Calculated properties

[ωB97M-V/SMD//B3LYP-D4 with no outer waters] aqueous conversion of [Te(H2PO4)(OH)3] (seesaw, singlet, ligand bound by 1 phosphoryl O, protonated at phosphoryl O ×2) to [Te(H2PO4)(OH)3(H2O)] (square pyramidal, singlet, ligand bound by 1 phosphoryl O, protonated at phosphoryl O ×2), balanced by liquid water; ligand, in any protonation state: phosphate (remark: not checked against measurements): standard Gibbs energy change at 25 °C = 9.5 kJ/mol
[r2SCAN meta-GGA] wurtzite GaN [P63mc], (Ga_i + P_N) complex, total magnetization (μB): 0 for q = +3, 1 for q = +2, metastable minimum for q = +3 (remark: one charge is never the lowest (negative U); such barriers missed their lab check, and real ones can be far lower): Marcus capture barrier (electron capture at charge +3) = 0.06 eV, classical capture barrier from the configuration-coordinate curves (hole capture at charge +2) = 0.10 eV, Marcus capture barrier (hole capture at charge +2) = 0.11 eV
[DD-r²SCAN] 4H-SiC, (Be_Si + Be_Si) complex, lowest-energy configuration for each charge state (remark: not checked against measurements): lowest principal value of the elastic dipole (positive if it expands the crystal) (charge 0) = -7.1 eV, middle principal value of the elastic dipole (positive if it expands the crystal) (charge 0) = -0.7 eV, highest principal value of the elastic dipole (positive if it expands the crystal) (charge 0) = 6.6 eV
[r²SCAN+rVV10] (0001) face of beta-Si3N4 carrying 6.0 OH and 6.0 NH groups per square nanometer, etch step (*N)Si(OH)3 + H2O(g) + H2O(g) → *NH + H2O(g) + Si(OH)4(g) (H2O breaking the last Si-N back bond, with a second H2O as the proton's relay; once the site has reacted with 2 H2O), simulation box with 1.50 nm² in-plane area (remark: the reference surface relaxed to a lower form; the surface is metastable, as it has a lower form): zero-point correction to the activation barrier (from the adsorbed state) = -0.08 eV, zero-point correction to the transition-state energy (relative to the separated reactants) = 0.14 eV, zero-point correction to the co-adsorption energy of both molecules before reaction = 0.22 eV, zero-point correction to the reaction energy (from the separated reactants to the separated products) = 0.02 eV
[rev-vdW-DF2//r²SCAN+rVV10] 1L MoS2 with a top-layer S vacancy concentration of 1/16, etch step SF4(g) → F (on 3 Mo) + SF3 (near the surface, with no covalent bond to it) (SF4 breaking its S-F bond), simulation box with 1.40 nm² in-plane area (remark: not checked against measurements): adsorption energy before reaction (negative if bound) = -0.30 eV
[r²SCAN on r²SCAN+rVV10 geometries] In2O3 in the amorphous state, reaction In-O + NH3 → In-NH2 + H-O of one molecule with one In-O bond, one site picked for a low TS, d(In–O) = 2.21 Å, CN(attacked In) = 5 O, CN(leaving O) = 4 In, ∠In–O–In = 86°, 94°, 146° to the bond (remark: barely checked against measurements; a learned potential made the glass; other bonds change too; probably about 0.2 eV too low, to judge by coupled cluster on molecules; the search is unsure in glasses with a metal): activation barrier (from the molecule's lowest state beside the bond) = 0.32 eV
[r2SCAN meta-GGA] Cu [Fm-3m], Zr-F pair (Zr on Cu's site and F on Cu's site), 108-site supercell, 2.05 Å apart, on lattice sites 2.53 Å apart, sharing 4 host neighbours: shortest F-Cu distance = 2.52 Å, displacement of F off the lattice site = 0.22 Å
[r2SCAN meta-GGA] Sn-doped GaSb (F-43m, 2.7×10²⁰ cm⁻³, 1.56% of Ga sites substituted), neutral dopant repeated periodically, cell clamped at the dopant-free r2SCAN+rVV10 lattice, SO coupling ignored (remark: not checked against measurements): number of free electrons per dopant = 1
[r²SCAN on HSE06 geometries] anatase TiO2 [I41/amd], (Mg_Ti + F_O) complex, charge 0, spin 1/2, about C2v symmetry, nucleus: Mg with 5 O at 2.03 to 2.17 Å and 1 F at 2.08 Å, part of the defect, 2.17 Å from the atom with the most spin (remark: this charge is never the stable one): quadrupole coupling eQVzz/h of ²⁵Mg = 6.80 MHz, net spin on the atom (in its Voronoi cell) = -0.002 electrons
[HSE06 on r²SCAN+rVV10 geometries] oxygen-deficient ferroelectric o-phase ZrO2 (Pca2_1), uncompensated, O-site vacancy fraction 1.56%, in its most stable orientation for a coherent match to the (001) plane of the polar polymorph under 0% biaxial strain, Zr32O63 supercell (remark: not checked against measurements): highest filled level relative to the polar Pca21 film's (aligned at the anions) = 0.00 eV, lowest empty level relative to the polar Pca21 film's (aligned at the anions) = 0.00 eV
[rev-vdW-DF2//r²SCAN+rVV10] Ge(111), with one Cl on each top Ge atom, after adsorbing 0.8 O per nm², 1.25 nm² cell (remark: a rebuilt layer, which a real surface needn't reach; r2SCAN+rVV10 missed its lab check on level shifts): shift of the vacuum level from the unmodified surface (against the potential deep in the slab) = 0.06 eV
[DD-PBE0 on HSE06 geometries] monoclinic ZrO2 [P21/c], N on O's site next to N on O's site, charge +3, spin 1/2, on the O site with 3 Zr at a mean 2.09 Å and the O site with 3 Zr at a mean 2.09 Å, about C1 symmetry, nucleus: Zr with 6 O at 2.04 to 2.26 Å and 1 N at 2.49 Å, 2.49 Å from the atom with the most spin: quadrupole coupling eQVzz/h of ⁹¹Zr = -53.2 MHz, net spin on the atom (in its Voronoi cell) = 0.021 electrons
[optB88-vdW//rev-vdW-DF2] CH3CH(CH3)NCH* → CH3C(CH3)NCH* + H* on the Ni/Si-terminated NiSi(010) surface (lattice parameters b < a < c) (remark: the same calculation in rev-vdW-DF2 missed its lab check): activation barrier from the adsorbed reactant = 0.62 eV
[r2SCAN meta-GGA] zinc-blende ZnSe [F-43m], point defect Bi_Se: distance from the Bi atom to its nearest neighbour, Zn (charge +1) = 2.64 Å, displacement of the Bi atom from the lattice site (charge +1) = 0.05 Å
[HSE06 hybrid DFT] hexagonal La2O3 [P-3m1], point defect Cu_La, charge -1, spin 1/2, about Cs symmetry, nucleus: La with 7 O at 2.36 to 2.82 Å, 4.03 Å from the atom with the most spin, mean of 2 alike (remark: hardly checked against measurements for such a metal; the isotropic part lacks core polarization): principal ¹³⁹La hyperfine value (smallest in size) = 7.48 MHz, principal ¹³⁹La hyperfine value (middle in size) = 7.56 MHz, principal ¹³⁹La hyperfine value (largest in size) = 13.1 MHz
[r²SCAN+rVV10//rev-vdW-DF2] conversion of surface-bound cyclo[C(CH2CH3)(O)CHCCHCH] to cyclo[C(CH2CH3)(O)CHCCCH] by O adatoms, with OH* as co-product, on Ir(100) (remark: not checked against measurements): reaction energy (each species adsorbed separately) = -0.15 eV
[PBEsol ΔSCF on r²SCAN+rVV10 geometries] bare cubic TaN(100), distorted, C atom (in C3H9Si; bonded to 3 H and Si; one of 3 alike) of reacted SiMe3(OMe) (split into C3H9Si (on N) and CH3O (on Ta)), coverage 0.65 per nm² (remark: its lab check passed, but had no case like this; the thin slab distorts; the surface is metastable, as it has a lower form; the slab is probably too thin, so it may be 0.4 eV off; other products may be lower): core-level C 1s binding energy (from the Fermi level, calibrated to one measured line) = 284.95 eV
[harmonic transition-state theory on r²SCAN+rVV10//rev-vdW-DF2] conversion of surface-bound cyclo[CH2CHCHCHCHCHCHCH] to cyclo[CCHCH2CHCHCHCHCH] by O adatoms, with OH* as co-product, on Rh(100) (remark: the same calculation in rev-vdW-DF2 missed its lab check on barriers): log10 of the forward rate constant in s⁻¹ (200 °C, per site at unit coverages) = 2.0, log10 of the forward rate constant in s⁻¹ (300 °C, per site at unit coverages) = 3.8, log10 of the forward rate constant in s⁻¹ (400 °C, per site at unit coverages) = 5.1, log10 of the backward rate constant in s⁻¹ (300 °C, per site at unit coverages) = 5.3
[HSE06 (relaxed in HSE06)] interstitial H in amorphous In-Mg oxide (In:Mg = 5:1), 145-atom sample no. 1 (remark: a learned potential made the glass; the activation energy is too high, to judge by measurements on In-Ga-Zn oxides): long-range migration barrier from the deepest site (charge +1) = 1.32 eV
[HSE06//r²SCAN+rVV10] α-quartz SiO2(10-10) with 7.6 vicinal silanols per nm², after adsorbing 6.1 HCl per nm², reaction HCl(g) → HCl(surface, split or whole), periodic surface cell, 1.31 nm² in area (remark: not checked against measurements): mean reaction energy (from zero up to this coverage) = -0.19 eV, mean reaction energy (from 4.6 per nm² up to this coverage) = -0.15 eV
[PBE0-D3(BJ)//ωB97X-D3(BJ)] gaseous MnCp(C2H4)(CO)2, name: dicarbonyl(cyclopentadienyl)(ethylene)manganese (remark: not checked against measurements): vertical ionization energy = 7.25 eV, anion vertical detachment energy (the anion is in loosely held pieces) = 1.69 eV
[LAK on r²SCAN geometries] indium gallium oxide (amorphous, 2 In per 1 Ga), O atom (bonded to 3 In and 1 Ga at 1.92 to 2.29 Å), defect-free quenched configuration #5 (remark: such values missed their lab check; a learned potential made the glass): quadrupole coupling C_Q of ¹⁷O = -2.86 MHz
[r2SCAN meta-GGA] single oxygen vacancy with an added SH unit near the amorphous HfO2/amorphous In2O3 heterointerface, 0.6 Å into the a-In2O3 from interface 1 (remark: one site in one model; a metastable level in HSE06; the glass itself may hold the carrier; the passivant doesn't stay bonded at the defect; includes a wider rearrangement of the stack; its depth differs with its charge; the same calculation in HSE06 missed its lab check): transition level above valence band of amorphous In2O3 (+5/+4) = 1.05 eV
[HSE06 + transition-state theory with a kT/h prefactor] ordinary Ge-Ge bond near the interface between GeO2 and Ge(001) (model 2), 0.0 Å into the Ge from interface 1, total charge 0, reaction: Ge-Ge + H2O → Ge-OH + H-Ge (remark: one path at one site in one model; the bonds that change differ from those named; not checked against measurements): log10 of the zero-point-corrected forward rate per second (at 125 °C) = -8.7, log10 of the zero-point-corrected forward rate per second (at 400 °C) = 0.4, log10 of the zero-point-corrected reverse rate per second (at 125 °C) = -0.3, log10 of the zero-point-corrected reverse rate per second (at 400 °C) = 5.3